First-principles data

Compound & Case & Theory & Remark & Result \\
\hline
the reaction CH3CH(CH3)OH* → CH3C(CH3)OH* + H* on W(110) & - & r2SCAN+rVV10//rev-vdW-DF2 & not checked against measurements & ΔE$_r$ (each adsorbed species calculated separately) -0.45 eV \\
the reaction SiCl* + H* → HCl* + Si* on Si-terminated MnP-type RhSi(011) (axes b < a < c) & - & rev-vdW-DF2 & not checked against measurements & ΔE$_r$ (each adsorbed species calculated separately) 0.97 eV \\
the reaction CH2N(CH)CHC* → CH2N(C)CHC* + H* on Ni-terminated δ-Ni2Si(100) (axes b < a < c) & - & r2SCAN+rVV10//rev-vdW-DF2 & not checked against measurements & ΔE$_r$ (each adsorbed species calculated separately) 0.39 eV \\
Langmuir–Hinshelwood step cyclo[C(CC)CHCHC(CH)CHCH](a) + O(a) → cyclo[C(C)CHCHC(CC)CHCH](a) + OH(a) over Ru(0001) & - & RPBE//rev-vdW-DF2 & not checked against measurements & ΔE$_r$ (each adsorbed species calculated separately) 0.51 eV \\
the reaction cyclo[C(O)CCHCHCH]* → CHCHCHCCO* on Cu(111) & - & RPBE//rev-vdW-DF2 & not checked against measurements & ΔE$_r$ (each adsorbed species calculated separately) 0.33 eV \\
reaction SiBr* + H* → HBr* + Si* on Si-terminated TiSi(210) (axes b < c < a) & - & RPBE//rev-vdW-DF2 & not checked against measurements & ΔE$_r$ (each adsorbed species calculated separately) 0.86 eV \\
AlBrI$_3$_ads → AlI$_3$_ads + Br_ads on aluminum-terminated Al$_3$Ta(110) & - & rev-vdW-DF2 & this method puts whole depositions too far uphill; a bond is so stretched that an adsorbate may be little more than its pieces & ΔE$_r$ (each adsorbed species calculated separately) -0.62 eV \\
cleavage of oxygen from surface-bound MoO$_2$I, with MoOI and O both staying adsorbed, on tetragonal MoSi$_2$(112) terminated by silicon & - & rev-vdW-DF2 & this method puts whole depositions too far uphill; the surface itself rearranges & ΔE$_r$ (each adsorbed species calculated separately) -0.07 eV \\
Re(0001) with a terrace F density of 1.0 per nm² & etch step *ReF2 + *F → ReF3(g) (the Re is an adatom, and takes F from the terrace), simulation cell with a 1.05 nm² cross-section parallel to the surface & rev-vdW-DF2//r2SCAN+rVV10 & not checked against measurements & reaction energy excluding product desorption -0.03 eV \\
the reaction Rh(acac)* → Rh* + acac* on Al/Rh-terminated RhAl(110) & acac: acetylacetonate & r2SCAN+rVV10//rev-vdW-DF2 & this method puts whole depositions too far uphill & ΔE$_r$ (each adsorbed species calculated separately) 0.33 eV \\
reaction Rh(C2H4)2(acac)* + O* → Rh(CH3C(O)CHC(CH2)O)(C2H4)2* + OH* on Rh(111) & acac: acetylacetonate & RPBE//rev-vdW-DF2 & this method puts whole depositions too far uphill & ΔE$_r$ (each adsorbed species calculated separately) 0.10 eV \\
reaction C6H6* → cyclo[CCHCHCHCHCH]* + H* on N/Ti-terminated TiN(100) & - & rev-vdW-DF2 & not checked against measurements & ΔE$_r$ (each adsorbed species calculated separately) 1.14 eV \\
SiO$_2$ in non-crystalline form & reaction Si-O + H2S → Si-SH + H-O of one molecule with one Si-O bond, search over bonds of this kind, lowest result & rev-vdW-DF2 on r2SCAN+rVV10 geometries & the same calculation in r2SCAN+rVV10 missed its lab check on reaction energies; a learned potential made the glass & energy of the product minus that of the free molecule plus the empty glass 0.01 eV \\
the reaction RuF* → Ru* + F* on Ru/Si-terminated CsCl-type RuSi(110) & - & RPBE//rev-vdW-DF2 & this method puts whole depositions too far uphill & ΔE$_r$ (each adsorbed species calculated separately) 0.15 eV \\
Si(100)-(2×1) with two Cl per dimer, one on each dimer atom & reaction Cl* + SiH3Cl → H* + SiH2Cl2, cell footprint 1.18 nm² & ωB97M-V//r2SCAN+rVV10 with a CCSD(T) cluster correction & not checked against measurements & reaction energy from the separated reactants to the adsorbed products -0.40 eV; reaction energy to the fully separated products, referenced to the separated reactants -0.10 eV; by-product desorption energy 0.30 eV \\
CH$_2$OH_ads → HCHO_ads + H_ads on silicon-terminated Mo$_3$Si(110) & - & rev-vdW-DF2 & not checked against measurements & ΔE$_r$ (each adsorbed species calculated separately) 0.08 eV \\
clean (100) surface of Si$_{0.5}$Ge$_{0.5}$ with p(2×2) ordering of buckled dimers & reaction PH2(tBu) → PH(tBu)* + H* (PH2(tBu) = (tert-butyl)phosphine), cell footprint 1.22 nm² & rev-vdW-DF2//r2SCAN+rVV10 & not checked against measurements; one random arrangement of the alloy & reaction energy from the separated reactants to the adsorbed products -1.64 eV \\
Mo(NH$_3$)I(ad) → Mo(NH$_2$)I(ad) + H(ad) on β-Mo$_2$N(001) (Mo/N-terminated) & - & optB88-vdW//rev-vdW-DF2 & this method puts whole depositions too far uphill; the program warned about an electronic state & ΔE$_r$ (each adsorbed species calculated separately) -0.95 eV \\
amorphous Si$_3$N$_4$ surface with 4.3 F atoms and 4.3 NH groups per nm² & reaction Mo(CO)6 → Mo(CO)5* + CO, cell footprint 1.16 nm² & r2SCAN+rVV10 & not checked against measurements; its edge-sharing tetrahedra may be unusually reactive; one patch of a glass that a learned potential made; the slab has a lower form & reaction energy from the separated reactants to the adsorbed products 0.10 eV; reaction energy to the fully separated products, referenced to the separated reactants 0.36 eV; by-product desorption energy 0.25 eV \\
amorphous TiO$_2$ surface with an OH density of 4.1 nm⁻² & reaction O-H* + Hf(NMe2)4 → O-Hf(NMe2)3* + HNMe2 (Hf(NMe2)4 = tetrakis(dimethylamido)hafnium) at a full inhibitor layer of 3-hexyne (bound by hexyne + H* → C6H11*; 2.7 per nm²), cell footprint 1.46 nm² & optB88-vdW//r2SCAN+rVV10 & not checked against measurements; one patch of a glass that a learned potential made & reaction energy to the fully separated products, referenced to the separated reactants -0.61 eV \\
SiH$_3$Cl_ads → SiH$_3$_ads + Cl_ads on silicon-terminated Mo$_5$Si$_3$(110) & - & r2SCAN+rVV10//rev-vdW-DF2 & not checked against measurements & ΔE$_r$ (each adsorbed species calculated separately) -0.84 eV \\
bond scission of adsorbed C$_2$H$_5$ that gives C$_2$H$_4$* and H* on molybdenum (321) & - & r2SCAN+rVV10//rev-vdW-DF2 & not checked against measurements & ΔE$_r$ (each adsorbed species calculated separately) -0.50 eV \\
dissociation of adsorbed Si$_2$H$_6$ into adsorbed SiH$_3$SiH$_2$ and H on the Si-terminated C54-TiSi$_2$(111) surface precovered with 3.7 N(CH$_3$)$_2$/nm² & 1.36 nm² of surface per periodic cell & rev-vdW-DF2 & not checked against measurements; an adsorbed state may be short-lived; it may split as it lands & ΔE$_r$ (each adsorbed species calculated separately) -0.35 eV \\
hydroxyl-terminated α-Al$_2$O$_3$(0001), 15.3 bridging OH per nm² & reaction O-H* + O-MoCl4* → (O)2MoCl3* + HCl (later ligand exchange; following O-H* + MoCl5 → O-MoCl4* + HCl; the grafted Mo is bonded to one O of the surface), cell cross-section 1.37 nm² parallel to the surface & HSE06-D3(BJ)//r2SCAN+rVV10 & not checked against measurements; other bonds change too & reaction energy including product desorption 0.72 eV; surface reaction energy excluding product desorption -0.08 eV; product desorption energy 0.80 eV \\